Simulation summary

crystal  case  method  remark  core-level Al 2p3/2 binding energy (from the vacuum level of the adsorbate-free surface, calibrated to one measured line) [eV]
Al2O3 (amorphous, bare surface)  surface Al atom (bonded to 3 O, and to Cl of the adsorbate; 0.3 Å below the adsorbate-free surface's top heavy atom) beside intact adsorbed SiH2Cl2, θ = 0.90 nm⁻²  HSE06 ΔSCF on r2SCAN+rVV10 geometries  its lab check passed, but had no case like this; one small patch, and a learned potential made the glass; its calibration, in a metal, may not carry over; at best metastable, as a reacted form is lower  79.67